DFT results

Formula, Space group, Case, Functional, Remark, Substitution energy [eV]
A15 Nb₃Bi, -, "Sb_Bi, 1 of 8 replaced", PET-MAD-S 1.6 (machine-learned potential), -, -1.3
pyrite-type SnO₂, "Pa3̄, cubic", "Ca_Sn, 1 of 16 replaced", DFT (r2SCAN), -, 1.5
rhombohedral LuCuO₂, "R3̄m, rhombohedral", "Zr_Lu, 1 of 7 replaced", r2SCAN+D3(BJ)-ATM, -, 2.0
trigonal ScIn₃Al₄N₈, "P3m1, trigonal", "Pb_In (site 3 of 3), 1 of 9 replaced", MACE-MPA-0 (machine-learned potential), -, 1.8
Hf3Si2, P4/mbm, "Ni substituting for Si, 1 in 12", rMS-RPBEl, doubtful: it includes the strain energy of another functional's geometry, 1.3
Ag2HgGeSTe3, Cm, "Se substituting for S, 1 in 4", N12, doubtful: it includes the strain energy of another functional's geometry, 0.0
rhombohedral Bi, "R3̄m, rhombohedral", "Ag_Bi, 1 of 32 replaced", AM05, doubtful: it includes the strain energy of another functional's geometry, 1.2
rhombohedral InGa₃PAs₃, "R3m, rhombohedral", "Cd_In, 1 of 4 replaced", hybrid DFT (HSE06), doubtful: it includes the strain energy of another functional's geometry, 0.9
CdHg2Zn5S8, P3m1, "Sb substituting for S (site 5 of 8), 1 in 24", MACE-MPA-0 (machine-learned potential), -, 2.4
cubic HfAu₂Al, "Fm3̄m, cubic", "Zn_Au, 1 of 16 replaced", DFT (PBEsol), doubtful, 0.9
YSc7N8, Pmmm, "Al substituting for Sc (site 3 of 4), 1 in 14", rev-vdW-DF2, doubtful: it includes the strain energy of another functional's geometry, 2.6
RbCuO2, C2/c, "substitutional potassium on the rubidium site, on 1 of 8 sublattice sites", DFT (r2SCAN), -, 0.0
monoclinic GaAl₄NAs₄, "Cm, monoclinic", "Te_As (site 1 of 4), 1 of 20 replaced", hybrid DFT (HSE06), doubtful: it includes the strain energy of another functional's geometry, 1.0
trigonal Cd₂ZnSSe₂, "P3m1, trigonal", "Al_Zn, 1 of 4 replaced", SCAN+rVV10, doubtful: it includes the strain energy of another functional's geometry, 0.6
monoclinic Rb₂NbBr₂I₄, "C2/m, monoclinic", "Te_I (3-fold site), 1 of 16 replaced", DFT (r2SCAN), -, 0.7
tetragonal PdNiGe, "P4/nmm, tetragonal", "Si_Ge, 1 of 8 replaced", DFT (r2SCAN), -, -0.6
monoclinic Sb₂S₂Se, "C2/m, monoclinic", "As_S (3-fold site), 1 of 12 replaced", r2SCAN+rVV10, doubtful: it includes the strain energy of another functional's geometry, 1.3
monoclinic NbI₅, "P2₁/c, monoclinic", "Se_I (site 2 of 5), 1 of 20 replaced", rVV10, -, 1.2
monoclinic Sc₂MnS₄, "C2/m, monoclinic", "As_S (4-fold site), 1 of 16 replaced", hybrid DFT (HSE06), doubtful: it includes the strain energy of another functional's geometry, 3.3
trigonal Ca₃Ag₂Zn₂P₄, "P3̄m1, trigonal", "La_Ca (next to 3 Ag, 6 P and 3 Zn), 1 of 9 replaced", vdW-DF-cx, doubtful: it includes the strain energy of another functional's geometry, 0.1
tetragonal Ca₃ScAu₄, "P4/mmm, tetragonal", "Ag_Au (14-fold site), 1 of 16 replaced", hybrid DFT (HSE06), -, 0.9
NbW2S3Te3, Cm, "As substituting for S (site 2 of 3), 1 in 9", optB88-vdW, doubtful: it includes the strain energy of another functional's geometry, 1.9
SC16 GaAs, -, "Pb_Ga, 1 of 16 replaced", DFT (LDA), doubtful: it includes the strain energy of another functional's geometry, 1.2
LaPd6In, P4/mmm, "Hg substituting for In, 1 in 4", SOGGA11, -, 1.2